Within r²SCAN, indium tin antimonide (InSnSb) [I4mm] (constrained to the InSnBi lattice) (remark: doubtful) is found to have a mean Fermi velocity of 9.007 10⁵ m/s.

VRuCoCd [P4mm] was studied in AM05 (remark: doubtful), where its mean Fermi velocity equals 2.355 10⁵ m/s.

Hf2InN [R-3m] was studied in HSE (remark: doubtful), where its mean Fermi velocity equals 5.656 10⁵ m/s.

Within r²SCAN, In₂NAs [R3m] (remark: doubtful) is found to have a mean Fermi velocity of 3.851 10⁵ m/s.

Within MS-PBEl, hafnium nitride (HfN) [P6₃/mmc] ([0001] axis strained uniaxially by -0.75%) (remark: doubtful) is found to have a mean Fermi velocity of 5.180 10⁵ m/s.

Within HSE, the Zr-Zn-Pb-Al compound ZrZnPbAl [Pmmm] (remark: doubtful) is found to have a mean Fermi velocity of 7.685 10⁵ m/s.

Within r²SCAN+SOC, ScPo [P6₃/mmc] (remark: doubtful) is found to have a mean Fermi velocity of 2.775 10⁵ m/s.

Within HSE, InBi [P-6m2] (-2% uniaxial strain along [0001]) is found to have a mean Fermi velocity of 11.91 10⁵ m/s and a uniaxial stress, positive in tension of -2.225 GPa.